First-principles data

Task: estimate the DFT-r2SCAN result for Pt3Fe2Ti (#47).
Answer: Ti magnetic moment -0.59 Bohr magnetons and Fe magnetic moment 3.20 Bohr magnetons

Task: estimate the DFT-r2SCAN result for Pt6Rh5Cr (#71).
Answer: Cr magnetic moment -2.95 Bohr magnetons

Q: What does DFT-r2SCAN give for La6TcO12 (R-3)?
A: The Tc magnetic moment is 0.56 Bohr magnetons.

Q: What does DFT-r2SCAN give for AgCo4Ti5 (#123)?
A: The Ag magnetic moment is 0.04 Bohr magnetons.